Simulation summary

We ran harmonic transition-state theory on r2SCAN+rVV10//rev-vdW-DF2 on the surface step H2O* + F* → HF* + OH* on an Rh(111) slab carrying 11.9 preadsorbed F atoms per nm² (in-plane cell area 1.01 nm²) (remark: the same calculation in rev-vdW-DF2 missed its lab check on clean surfaces' barriers; the barrier may be too low, as DFT didn't follow the whole path; the slab's lower magnetic state isn't used) and found that its log10(k_f/s⁻¹) at 200 °C, per site at unit coverages is 3.6, its log10(k_f/s⁻¹) at 300 °C, per site at unit coverages is 5.2 and its log10(k_f/s⁻¹) at 400 °C, per site at unit coverages is 6.4.
We ran harmonic transition-state theory on RPBE//rev-vdW-DF2 on the H-transfer step AlH3(N(CH3)3)* → AlH2(N(CH3)3)* + H* on Ru(0001) carrying 9.8 preadsorbed O per nm² (in-plane cell area 1.02 nm²) (remark: it may split as it lands; the layer rearranges into a higher form than its reference, and a lower one may exist; may be too fast, as any rise to the separated fragments isn't counted) and found that its log10 of the forward rate constant in s⁻¹ at 200 °C is 7.4, its log10 of the forward rate constant in s⁻¹ at 300 °C is 8.3 and its log10 of the forward rate constant in s⁻¹ at 400 °C is 9.0.
When CH3CNCH2(ads) → CH3CNCH(ads) + H(ads) on CoSi2(110) with mixed Co/Si termination is calculated with harmonic transition-state theory on rev-vdW-DF2 (remark: this method missed its lab check on barriers), the log10 of the forward rate constant in s⁻¹ at 200 °C is 5.0, the log10 of the forward rate constant in s⁻¹ at 300 °C is 6.4, the log10 of the forward rate constant in s⁻¹ at 400 °C is 7.4 and the log10(k_rev/s⁻¹) at 300 °C, per site at unit coverages is 8.9.
When Ir(acac)(CO)2* → Ir(CH3C(O)CC(CH3)O)(CO)2* + H* on Ir(211) with 4.4 preadsorbed Al atoms per nm² (1.82 nm² cell, acac: acetylacetonate) is calculated with harmonic transition-state theory on RPBE//rev-vdW-DF2 (remark: an adsorbed state may be short-lived; only an estimate, as no saddle converged; may be too fast, as any rise to the separated fragments isn't counted), the log10 of the forward rate constant in s⁻¹ at 200 °C is 1.6, the log10 of the forward rate constant in s⁻¹ at 300 °C is 3.1 and the log10 of the forward rate constant in s⁻¹ at 400 °C is 4.1.
We ran harmonic transition-state theory on r2SCAN+rVV10//rev-vdW-DF2 on the reaction AlI3* → AlI2* + I* on Al/Co-terminated CoAl(110) precovered with 14.3 Al per nm² (0.91 nm² cell) (remark: the same calculation in rev-vdW-DF2 missed its lab check on clean surfaces' barriers; the slab's lower magnetic state isn't used; may be too fast, as any rise to the separated fragments isn't counted) and found that its log10 of the forward rate constant in s⁻¹ at 200 °C is 11.5, its log10 of the forward rate constant in s⁻¹ at 300 °C is 11.7, its log10 of the forward rate constant in s⁻¹ at 400 °C is 11.8 and its log10 of the reactive sticking coefficient at 300 °C is 0.0.
When the reaction Ni(Me-amd)* → Ni* + Me-amd* on Si-terminated NiSi2(111) precovered with 5.2 CH3 per nm² (1.15 nm² cell, Me-amd: N,N'-dimethylacetamidinate) is calculated with harmonic transition-state theory on optB88-vdW//rev-vdW-DF2 (remark: the same calculation in rev-vdW-DF2 missed its lab check on clean surfaces' barriers; the barrier may be too high, as the path starts above the reactants' lowest state; the saddle has no imaginary mode on a rigid slab), the log10 of the forward rate constant in s⁻¹ at 200 °C is -1.9, the log10 of the forward rate constant in s⁻¹ at 300 °C is 0.7, the log10 of the forward rate constant in s⁻¹ at 400 °C is 2.5 and the log10(k_rev/s⁻¹) at 300 °C, per site at unit coverages is 3.2.
We ran harmonic transition-state theory on rev-vdW-DF2 on the reaction Ti(N(CH3)2)3(Cp)* → Ti(cyclo[CCHCHCHCH])(N(CH3)2)3* + H* on Si-terminated C54-TiSi2(111) precovered with 13.2 H per nm² (in-plane cell area 1.82 nm²) (remark: this method missed its lab check on clean surfaces' barriers; the surface itself rearranges; the layer rearranges into a lower form than its reference; the layer has a lower arrangement that the search missed; counts from the reactant's rearranged layer; the top may be too high, as its layer is in a higher form than the reactant's; the search may have missed a lower arrangement of the layer; may include a further rebuilding of the surface; may be too fast, as any rise to the separated fragments isn't counted) and found that its log10 of the forward rate constant in s⁻¹ at 200 °C is -0.4, its log10 of the forward rate constant in s⁻¹ at 300 °C is 1.3 and its log10 of the forward rate constant in s⁻¹ at 400 °C is 2.6.
We ran harmonic transition-state theory on RPBE//rev-vdW-DF2 on the reaction Ni(cyclo[CCHCHCHCH])(NO)* → Ni(NO)* + cyclo[CCHCHCHCH]* on Ni-terminated δ-Ni2Si(100) (axes b < a < c) (remark: an adsorbate's ring lies on the surface, and has nearly left its metal) and found that its log10 of the forward rate constant in s⁻¹ at 200 °C is 7.0, its log10 of the forward rate constant in s⁻¹ at 300 °C is 8.0 and its log10 of the forward rate constant in s⁻¹ at 400 °C is 8.8.
We ran harmonic transition-state theory on r2SCAN+rVV10//rev-vdW-DF2 on the reaction Ni(iPr-dad)2* → Ni(iPr-dad)* + iPr-dad* on Ni/Si-terminated NiSi(111) precovered with 2.6 H per nm² (1.54 nm² cell, iPr-dad: 1,4-diisopropyl-1,4-diazabutadiene) (remark: the same calculation in rev-vdW-DF2 missed its lab check on clean surfaces' barriers; the layer rearranges into a higher form than its reference, and a lower one may exist; DFT didn't follow the whole path; the saddle is mainly another motion than the bond's breaking; may be too fast, as any rise to the separated fragments isn't counted) and found that its log10 of the forward rate constant in s⁻¹ at 200 °C is 3.2, its log10 of the forward rate constant in s⁻¹ at 300 °C is 4.7 and its log10 of the forward rate constant in s⁻¹ at 400 °C is 5.8.
We ran harmonic transition-state theory on optB88-vdW//rev-vdW-DF2 on the reaction AlH2(N(CH3)2)* → AlH(N(CH3)2)* + H* on Al-terminated D023-ZrAl3(110) (remark: the same calculation in rev-vdW-DF2 missed its lab check on barriers) and found that its log10 of the forward rate constant in s⁻¹ at 200 °C is 10.8, its log10 of the forward rate constant in s⁻¹ at 300 °C is 11.3, its log10 of the forward rate constant in s⁻¹ at 400 °C is 11.7, its log10(k_rev/s⁻¹) at 300 °C, per site at unit coverages is 12.1 and its log10 of the reactive sticking coefficient at 300 °C is 0.0.
When the conversion of MoNBr2* and H* to MoNBr* and HBr* on the mixed Mo–N termination of β-Mo2N(001) is calculated with harmonic transition-state theory on RPBE//rev-vdW-DF2 (remark: no saddle, and the path may rise further), the log10(k_f/s⁻¹) at 200 °C, per site at unit coverages is -11.0, the log10(k_f/s⁻¹) at 300 °C, per site at unit coverages is -6.7, the log10(k_f/s⁻¹) at 400 °C, per site at unit coverages is -3.6 and the log10(k_rev/s⁻¹) at 300 °C, per site at unit coverages is 7.2.
We ran harmonic transition-state theory on RPBE//rev-vdW-DF2 on the reaction tmm* → CH2C(CH)CH2* + H* on Al/Ru-terminated RuAl(110) (tmm: trimethylenemethane) and found that its log10 of the forward rate constant in s⁻¹ at 200 °C is 7.9, its log10 of the forward rate constant in s⁻¹ at 300 °C is 8.8, its log10 of the forward rate constant in s⁻¹ at 400 °C is 9.4 and its log10(k_rev/s⁻¹) at 300 °C, per site at unit coverages is 8.5.
We ran harmonic transition-state theory on optB88-vdW//rev-vdW-DF2 on the dissociation of adsorbed SiBrCl2 to adsorbed SiCl2 and Br on Sc/Si-terminated ScSi(010) (unit cell with c < a < b) (remark: the same calculation in rev-vdW-DF2 missed its lab check on barriers) and found that its log10 of the forward rate constant in s⁻¹ at 200 °C is 11.9, its log10 of the forward rate constant in s⁻¹ at 300 °C is 12.0, its log10 of the forward rate constant in s⁻¹ at 400 °C is 12.1 and its log10(k_rev/s⁻¹) at 300 °C, per site at unit coverages is 0.7.
When the reaction SiCl3OCH3* → SiCl2OCH3* + Cl* on Si-terminated ZrSi2(021) (axes c < a < b) is calculated with harmonic transition-state theory on r2SCAN+rVV10//rev-vdW-DF2 (remark: the same calculation in rev-vdW-DF2 missed its lab check on barriers; an adsorbed state has a lower form, perhaps behind a barrier; the saddle is mainly another motion than the bond's breaking), the log10 of the forward rate constant in s⁻¹ at 200 °C is 8.8, the log10 of the forward rate constant in s⁻¹ at 300 °C is 9.2 and the log10 of the forward rate constant in s⁻¹ at 400 °C is 9.5.
We ran harmonic transition-state theory on RPBE//rev-vdW-DF2 on the reaction Al(CH3CH(CH2)CH3)(iPr-amd)* → Al(CH3CH(CH2)CH3)* + iPr-amd* on Al/Cu-terminated θ-CuAl2(101) (iPr-amd: N,N'-diisopropylacetamidinate) (remark: the barrier may be too low, as DFT didn't follow the whole path) and found that its log10 of the forward rate constant in s⁻¹ at 200 °C is 1.4, its log10 of the forward rate constant in s⁻¹ at 300 °C is 3.4, its log10 of the forward rate constant in s⁻¹ at 400 °C is 4.8 and its log10(k_rev/s⁻¹) at 300 °C, per site at unit coverages is 3.9.
When CH3CH(CH3)OH(ads) → CH3C(CH3)OH(ads) + H(ads) on Mo(110) at a Cl precoverage of 8.0 nm⁻² (in-plane cell area 1.12 nm²) is calculated with harmonic transition-state theory on optB88-vdW//rev-vdW-DF2 (remark: the same calculation in rev-vdW-DF2 missed its lab check on clean surfaces' barriers; the layer rearranges into a higher form than its reference, and a lower one may exist; the barrier may be too low, as DFT didn't follow the whole path; may be too fast, as any rise to the separated fragments isn't counted), the log10 of the forward rate constant in s⁻¹ at 200 °C is -1.2, the log10 of the forward rate constant in s⁻¹ at 300 °C is 1.4, the log10 of the forward rate constant in s⁻¹ at 400 °C is 3.2 and the log10(s_r) at 300 °C, with s_r the reactive sticking coefficient without blocking by the layer is -11.5.
We ran harmonic transition-state theory on rev-vdW-DF2 on adsorbed HCN → adsorbed CH + adsorbed N on η2-CuAl(001) with Al/Cu termination, lattice axes labelled so that b < c < a (remark: this method missed its lab check on barriers; the barrier may be too low, as DFT didn't follow the whole path) and found that its log10 of the forward rate constant in s⁻¹ at 200 °C is -5.1, its log10 of the forward rate constant in s⁻¹ at 300 °C is -2.0, its log10 of the forward rate constant in s⁻¹ at 400 °C is 0.2, its log10(k_rev/s⁻¹) at 300 °C, per site at unit coverages is -2.3 and its log10 of the reactive sticking coefficient at 300 °C is -6.6.
We ran harmonic transition-state theory on optB88-vdW//rev-vdW-DF2 on the reaction Ni(CH3N(CH3)CH2C(CH3)O)(dmap)* → Ni(dmap)* + CH3N(CH3)CH2C(CH3)O* on Al-terminated Ni2Al3(10-11) (dmap: 1-dimethylamino-2-propoxide) (remark: the same calculation in rev-vdW-DF2 missed its lab check on barriers; a bond is so stretched that an adsorbate may be little more than its pieces) and found that its log10 of the forward rate constant in s⁻¹ at 200 °C is 5.1, its log10 of the forward rate constant in s⁻¹ at 300 °C is 6.6 and its log10 of the forward rate constant in s⁻¹ at 400 °C is 7.8.
When the reaction Mo(CH3C(CH2)(CH3)N)((CH3)3CN)* → Mo((CH3)3CN)* + CH3C(CH2)(CH3)N* on Mo/Si-terminated tetragonal MoSi2(110) is calculated with harmonic transition-state theory on r2SCAN+rVV10//rev-vdW-DF2 (remark: the same calculation in rev-vdW-DF2 missed its lab check on barriers), the log10 of the forward rate constant in s⁻¹ at 200 °C is -2.5, the log10 of the forward rate constant in s⁻¹ at 300 °C is 0.2, the log10 of the forward rate constant in s⁻¹ at 400 °C is 2.1 and the log10(k_rev/s⁻¹) at 300 °C, per site at unit coverages is 4.7.
When the reaction CH* → C* + H* on Si-terminated tetragonal WSi2(112) precovered with 4.8 F per nm² (1.24 nm² cell) is calculated with harmonic transition-state theory on optB88-vdW//rev-vdW-DF2 (remark: the same calculation in rev-vdW-DF2 missed its lab check on clean surfaces' barriers; the surface itself rearranges), the log10 of the forward rate constant in s⁻¹ at 200 °C is -4.8, the log10 of the forward rate constant in s⁻¹ at 300 °C is -1.6, the log10 of the forward rate constant in s⁻¹ at 400 °C is 0.7 and the log10(k_rev/s⁻¹) at 300 °C, per site at unit coverages is 7.5.
We ran harmonic transition-state theory on r2SCAN+rVV10//rev-vdW-DF2 on the reaction SiH3Cl* → SiH3* + Cl* on Si-terminated MnP-type RhSi(011) (axes b < a < c) precovered with 4.4 PF3 per nm² (in-plane cell area 1.58 nm²) (remark: the same calculation in rev-vdW-DF2 missed its lab check on clean surfaces' barriers; an adsorbed state may be short-lived) and found that its log10 of the forward rate constant in s⁻¹ at 200 °C is -3.2, its log10 of the forward rate constant in s⁻¹ at 300 °C is -0.7 and its log10 of the forward rate constant in s⁻¹ at 400 °C is 1.0.
When the reaction Si2H6* → SiH3SiH2* + H* on Si-terminated PtSi(011) (axes b < a < c) precovered with 15.8 Si per nm² (1.58 nm² cell) is calculated with harmonic transition-state theory on r2SCAN+rVV10//rev-vdW-DF2 (remark: the same calculation in rev-vdW-DF2 missed its lab check on clean surfaces' barriers; the search may have missed a lower arrangement of the layer), the log10 of the forward rate constant in s⁻¹ at 200 °C is 4.9, the log10 of the forward rate constant in s⁻¹ at 300 °C is 6.0, the log10 of the forward rate constant in s⁻¹ at 400 °C is 6.8 and the log10 of the reactive sticking coefficient at 300 °C is -5.6.
We ran harmonic transition-state theory on optB88-vdW//rev-vdW-DF2 on the reaction MoCp2* → Mo(Cp)* + (Cp)* on Si-terminated Mo5Si3(110) (remark: the same calculation in rev-vdW-DF2 missed its lab check on barriers; the barrier may be far too high, as the path may not begin at the reactant's lowest pose; the saddle is mainly another motion than the bond's breaking) and found that its log10 of the forward rate constant in s⁻¹ at 200 °C is 2.6, its log10 of the forward rate constant in s⁻¹ at 300 °C is 4.6, its log10 of the forward rate constant in s⁻¹ at 400 °C is 6.0 and its log10(k_rev/s⁻¹) at 300 °C, per site at unit coverages is 0.2.
We ran harmonic transition-state theory on RPBE//rev-vdW-DF2 on the reaction MeCpH* → (MeCp)* + H* on Si-terminated HfSi(210) (axes b < c < a) (MeCpH: 1-methylcyclopentadiene) (remark: the saddle is mainly another motion than the bond's breaking; the reactant is unbound in this method, so this means little) and found that its log10 of the forward rate constant in s⁻¹ at 200 °C is 8.9, its log10 of the forward rate constant in s⁻¹ at 300 °C is 9.7 and its log10 of the forward rate constant in s⁻¹ at 400 °C is 10.2.